formula & space group & theory & result \\
\hline
Li2Mn3SbO8 & C2/m & r2SCAN+U & magnetization 0.30 T \\
Ge$_2$La$_6$Pd & #189 & DFT (r2SCAN) & magnetization 0.083 T; spin polarization at the Fermi level 47 % \\
Mn$_2$Na$_3$PuS$_6$ & #12 & DFT (r2SCAN) & magnetization 0.62 T; spin polarization at the Fermi level 100 % \\
CrRu$_3$V$_2$ & #65 & DFT (r2SCAN) & magnetization 0.53 T; spin polarization at the Fermi level 67 % \\
La2Zn3Al & Imm2 & DFT (r2SCAN) & magnetization 0.11 T; spin polarization at the Fermi level 21 % \\
CaCrF$_5$ & #19 & r2SCAN+U & magnetization 0.39 T \\
HfNSc & #156 & DFT (r2SCAN) & magnetization 0.082 T; spin polarization at the Fermi level 55 % \\
PtS$_4$U$_2$ & #43 & DFT (r2SCAN) & magnetization 0.31 T \\
CoKO$_6$Te & #149 & r2SCAN+U & magnetization 0.18 T \\
Cl$_4$Cs$_2$Pu & #139 & r2SCAN+rVV10 & magnetization 0.27 T; spin polarization at the Fermi level 98 % \\
Br$_6$CsKPu & #163 & r2SCAN+rVV10 & magnetization 0.12 T \\
Zr6CrAs2 & P-62m & DFT (r2SCAN) & magnetization 0.16 T; spin polarization at the Fermi level 35 % \\
CeN$_4$Pu$_2$U & #10 & DFT (r2SCAN) & magnetization 0.90 T; spin polarization at the Fermi level -26 % \\
Mo$_2$TaV$_6$ & #12 & DFT (r2SCAN) & magnetization 0.13 T; spin polarization at the Fermi level -8 % \\
EuF$_6$Na$_3$ & #148 & DFT (r2SCAN) & magnetization 0.46 T \\
NScZr$_3$ & #14 & DFT (r2SCAN) & magnetization 0.088 T; spin polarization at the Fermi level -21 % \\